First-principles data

α-CsCl in Pm-3m, (110) surface, 8.6 Å film; revPBE (remark: doubtful: it includes the strain energy of another functional's geometry); surface energy per unit area 0.1 J/m^2
Ga3AlInAsSb4 in Cm; r2SCAN; enthalpy of formation -0.3 eV/atom
In2AsSb in Pmn21, (100) surface, 6.8 Å film; MACE-MPA-0 (machine-learned potential); surface energy per unit area 0.4 J/m^2
AlIn2GaPAs3 in Pm; HSE06; computed VBM–CBM gap 1.4 eV